Calculated properties

La,Ti-codoped polar orthorhombic (Pca2_1) Hf₀.₅Zr₀.₅O₂ with La on 6.25% and Ti on 3.12% of the cation sites and compensating vacancies on 1.56% of the O sites, 0 GPa, one Zr₁₅Hf₁₄La₂TiO₆₃ quasirandom supercell, spatially uniform +P to −P switching, cross-plane oxygen motion through Pbcm
functional: PBEsol
remark: the same calculation in r2SCAN+rVV10 missed its lab check; real films switch at far lower fields
ideal coercive field from the steepest point of the switching energy profile, forward: 15.2 MV/cm
intrinsic E_c from the steepest slope of the path (backward): 15.0 MV/cm

vacancy-compensated, anion-doped Pca2₁ Hf₀.₅Zr₀.₅O₂ with N on 3.12% of anion sites and 1.56% of O sites empty, 0 GPa, one Hf₁₆Zr₁₆O₆₁N₂ quasirandom supercell, spatially uniform +P to −P switching, cross-plane oxygen motion through Pbcm
functional: LDA
remark: the same calculation in r2SCAN+rVV10 missed its lab check; real films switch at far lower fields
ideal coercive field from the steepest point of the switching energy profile, forward: 19.8 MV/cm
intrinsic E_c from the steepest slope of the path (backward): 19.2 MV/cm

La,Ce-codoped polar orthorhombic (Pca2_1) HfO₂ with La on 6.25% and Ce on 3.12% of the cation sites and compensating vacancies on 1.56% of the O sites, 0 GPa, one Hf₂₉La₂CeO₆₃ quasirandom supercell, spatially uniform +P to −P switching, cross-plane oxygen motion through Pbcm
functional: LDA
remark: the same calculation in r2SCAN+rVV10 missed its lab check; real films switch at far lower fields
ideal coercive field from the steepest point of the switching energy profile, forward: 18.0 MV/cm
intrinsic E_c from the steepest slope of the path (backward): 17.7 MV/cm

polar orthorhombic (Pca21) ZrO2 with Ti on 6.25% of the cation sites, (001) film at +1% biaxial strain, one quasi-random Zr30Ti2O64 cell, uniform polarization reversal with oxygen crossing the cation planes, through Pbcm
functional: r2SCAN+rVV10
remark: this method missed its lab check; real films switch at far lower fields
ideal coercive field from the steepest point of the switching energy profile, forward: 12.9 MV/cm
intrinsic E_c from the steepest slope of the path (backward): 13.0 MV/cm

polar o-HfO₂ with 3.12% of the cations replaced by Mg and 1.56% of the O sites left vacant as compensation, Hf₃₁MgO₆₃ SQS (one configuration), (001) film strained biaxially by -2%, collective polarization reversal, o-t-o path
functional: r²SCAN
remark: the same calculation in r2SCAN+rVV10 missed its lab check; real films switch at far lower fields
ideal coercive field from the steepest point of the switching energy profile, forward: 16.5 MV/cm
intrinsic E_c from the steepest slope of the path (backward): 14.6 MV/cm

Sc-doped wurtzite AlN with Sc on 25% of cation sites, (0001)-oriented film at -1% epitaxial strain, biaxial, one Al₃₆Sc₁₂N₄₈ special quasirandom structure, uniform switching through the hexagonal layered (h-BN-type) phase
functional: r2SCAN+rVV10
remark: this method missed its lab check; real films switch at far lower fields
ideal coercive field from the steepest point of the switching energy profile, forward: 31.5 MV/cm
intrinsic E_c from the steepest slope of the path (backward): 30.9 MV/cm

polar orthorhombic (Pca21) HfO₂ with Ce on 6.25% of the cation sites, stress-free cell, one SQS of composition Hf₃₀Ce₂O₆₄, uniform +P to -P reversal, polar ↔ spacer layers
functional: r²SCAN
remark: the same calculation in r2SCAN+rVV10 missed its lab check; another path to the same state is lower; real films switch at far lower fields
ideal coercive field from the steepest point of the switching energy profile, forward: 14.3 MV/cm
intrinsic E_c from the steepest slope of the path (backward): 14.3 MV/cm

wurtzite-structure GaN with 18.8% cation-site occupancy by silicon and 6.25% charge-compensating metal-site vacancies, 0 GPa, one Ga₃₆Si₉N₄₈ quasirandom supercell, spatially uniform +P to −P switching through P6_3/mmc
functional: r²SCAN
remark: the same calculation in r2SCAN+rVV10 missed its lab check; real films switch at far lower fields
ideal coercive field from the steepest point of the switching energy profile, forward: 41.4 MV/cm
intrinsic E_c from the steepest slope of the path (backward): 45.1 MV/cm

polar o-HfO₂ co-doped with cation-site Al (12.5%) and anion-site F (6.25%), unstressed, one Hf₂₈Al₄O₆₀F₄ SQS, uniform polarization inversion, polar → tetragonal → reversed polar
functional: r²SCAN
remark: the same calculation in r2SCAN+rVV10 missed its lab check; a more distorted form of the stress-free polar phase is lower; the tetragonal structure is distorted; real films switch at far lower fields
ideal coercive field from the steepest point of the switching energy profile, forward: 15.7 MV/cm
intrinsic E_c from the steepest slope of the path (backward): 14.2 MV/cm

polar orthorhombic (Pca21) ZrO2 with Lu on 12.5% of the cation sites and compensating vacancies on 3.12% of the O sites, stress-free, one quasi-random Zr28Lu4O62 cell, uniform polarization reversal with the polar and spacer layers swapping roles
functional: r²SCAN
remark: the same calculation in r2SCAN+rVV10 missed its lab check; real films switch at far lower fields
ideal coercive field from the steepest point of the switching energy profile, forward: 6.8 MV/cm
intrinsic E_c from the steepest slope of the path (backward): 3.1 MV/cm

polar o-HfO₂ with 6.25% of the cations replaced by Mg and 3.12% of the O sites left vacant as compensation, stress-free cell, one SQS of composition Hf₃₀Mg₂O₆₂, uniform +P to -P reversal, polar ↔ spacer layers
functional: r²SCAN
remark: the same calculation in r2SCAN+rVV10 missed its lab check; another path to the same state is lower; real films switch at far lower fields
ideal coercive field from the steepest point of the switching energy profile, forward: 16.3 MV/cm
intrinsic E_c from the steepest slope of the path (backward): 13.2 MV/cm

wurtzite GaN with Gd on 16.7% of the cation sites, (0001) film at -2% biaxial strain, one quasi-random Ga40Gd8N48 cell, uniform polarization reversal through the layered hexagonal structure
functional: r2SCAN+rVV10
remark: this method missed its lab check; real films switch at far lower fields
ideal coercive field from the steepest point of the switching energy profile, forward: 46.8 MV/cm
intrinsic E_c from the steepest slope of the path (backward): 44.2 MV/cm

Y-doped wurtzite AlN with Y on 16.7% of cation sites, (0001)-oriented film at 0% epitaxial strain, biaxial, one Al₄₀Y₈N₄₈ special quasirandom structure, uniform switching through the hexagonal layered (h-BN-type) phase
functional: LDA
remark: the same calculation in r2SCAN+rVV10 missed its lab check; real films switch at far lower fields
ideal coercive field from the steepest point of the switching energy profile, forward: 31.3 MV/cm
intrinsic E_c from the steepest slope of the path (backward): 30.9 MV/cm

polar orthorhombic (Pca21) Hf₀.₅Zr₀.₅O₂ with Ti on 6.25% of the cation sites, (111) film with ε_xx = ε_yy = -2% in the film plane, one Hf₁₅Zr₁₅Ti₂O₆₄ SQS supercell, homogeneous reversal, former spacer layers carrying the polarization afterwards and former polar layers acting as spacers
functional: PBEsol
remark: the same calculation in r2SCAN+rVV10 missed its lab check; real films switch at far lower fields
ideal coercive field from the steepest point of the switching energy profile, forward: 10.7 MV/cm
intrinsic E_c from the steepest slope of the path (backward): 10.3 MV/cm

polar o-Hf₀.₅Zr₀.₅O₂ with 18.8% of the cations replaced by Fe and 4.69% of the O sites left vacant as compensation, unstressed, one Hf₁₃Zr₁₃Fe₆O₆₁ SQS, uniform polarization inversion, polar → tetragonal → reversed polar
functional: r2SCAN+rVV10
remark: this method missed its lab check; an electronic state is unsure; the tetragonal structure is no minimum here, so the path may pass by others; real films switch at far lower fields
ideal coercive field from the steepest point of the switching energy profile, forward: 12.2 MV/cm
intrinsic E_c from the steepest slope of the path (backward): 8.8 MV/cm

Gd-doped wurtzite AlN with Gd on 33.3% of cation sites, (0001)-oriented film at +1% epitaxial strain, biaxial, one Al₃₂Gd₁₆N₄₈ special quasirandom structure, uniform switching through the hexagonal layered (h-BN-type) phase
functional: LDA
remark: the same calculation in r2SCAN+rVV10 missed its lab check; real films switch at far lower fields
ideal coercive field from the steepest point of the switching energy profile, forward: 27.9 MV/cm
intrinsic E_c from the steepest slope of the path (backward): 28.4 MV/cm

Lu-doped wurtzite AlN with Lu on 16.7% of cation sites, (0001)-oriented film at 0% epitaxial strain, biaxial, one Al₄₀Lu₈N₄₈ special quasirandom structure, uniform switching through the hexagonal layered (h-BN-type) phase
functional: r2SCAN+rVV10
remark: this method missed its lab check; real films switch at far lower fields
ideal coercive field from the steepest point of the switching energy profile, forward: 32.4 MV/cm
intrinsic E_c from the steepest slope of the path (backward): 32.3 MV/cm

polar o-ZrO₂ with 3.12% of the cations replaced by Mg and 1.56% of the O sites left vacant as compensation, (001) film with ε_xx = ε_yy = -1% in the film plane, one Zr₃₁MgO₆₃ SQS supercell, homogeneous reversal, former spacer layers carrying the polarization afterwards and former polar layers acting as spacers
functional: PBEsol
remark: the same calculation in r2SCAN+rVV10 missed its lab check; real films switch at far lower fields
ideal coercive field from the steepest point of the switching energy profile, forward: 8.5 MV/cm
intrinsic E_c from the steepest slope of the path (backward): 6.5 MV/cm

polar orthorhombic (Pca21) Hf0.5Zr0.5O2 with Ga on 6.25% of the cation sites and compensating vacancies on 1.56% of the O sites, (111) film at +1% biaxial strain, one quasi-random Hf15Zr15Ga2O63 cell, uniform polarization reversal through the tetragonal structure
functional: r2SCAN+rVV10
remark: this method missed its lab check; the tetragonal structure is distorted; real films switch at far lower fields
ideal coercive field from the steepest point of the switching energy profile, forward: 7.5 MV/cm
intrinsic E_c from the steepest slope of the path (backward): 4.3 MV/cm

polar orthorhombic (Pca21) Hf0.5Zr0.5O2 with Sn on 6.25% of the cation sites and uncompensated vacancies on 3.12% of the O sites, stress-free, one quasi-random Hf15Zr15Sn2O62 cell, uniform polarization reversal with the polar and spacer layers swapping roles
functional: LDA
remark: the same calculation in r2SCAN+rVV10 missed its lab check; real films switch at far lower fields
ideal coercive field from the steepest point of the switching energy profile, forward: 11.3 MV/cm
intrinsic E_c from the steepest slope of the path (backward): 6.0 MV/cm

polar orthorhombic (Pca21) Hf0.5Zr0.5O2 with Al on 6.25% of the cation sites and compensating vacancies on 1.56% of the O sites, (001) film at -2% biaxial strain, one quasi-random Hf15Zr15Al2O63 cell, uniform polarization reversal through the tetragonal structure
functional: r2SCAN+rVV10
remark: this method missed its lab check; real films switch at far lower fields
ideal coercive field from the steepest point of the switching energy profile, forward: 10.1 MV/cm
intrinsic E_c from the steepest slope of the path (backward): 6.3 MV/cm

polar orthorhombic (Pca21) Hf₀.₅Zr₀.₅O₂ with Ce on 18.8% of the cation sites, unstressed, one Hf₁₃Zr₁₃Ce₆O₆₄ SQS, uniform polarization inversion, polar → tetragonal → reversed polar
functional: LDA
remark: the same calculation in r2SCAN+rVV10 missed its lab check; real films switch at far lower fields
ideal coercive field from the steepest point of the switching energy profile, forward: 5.0 MV/cm
intrinsic E_c from the steepest slope of the path (backward): 4.8 MV/cm

polar orthorhombic (Pca21) ZrO₂ with Sn on 12.5% of the cation sites, stress-free cell, one SQS of composition Zr₂₈Sn₄O₆₄, uniform +P to -P reversal, polar ↔ spacer layers
functional: r²SCAN
remark: the same calculation in r2SCAN+rVV10 missed its lab check; another path to the same state is lower; real films switch at far lower fields
ideal coercive field from the steepest point of the switching energy profile, forward: 7.3 MV/cm
intrinsic E_c from the steepest slope of the path (backward): 7.6 MV/cm

Zn and Hf co-doped wurtzite GaN (8.33% and 8.33% of cation sites, respectively), 0 GPa, one Ga₄₀Zn₄Hf₄N₄₈ quasirandom supercell, spatially uniform +P to −P switching through P6_3/mmc
functional: LDA
remark: the same calculation in r2SCAN+rVV10 missed its lab check; real films switch at far lower fields
ideal coercive field from the steepest point of the switching energy profile, forward: 31.2 MV/cm
intrinsic E_c from the steepest slope of the path (backward): 30.3 MV/cm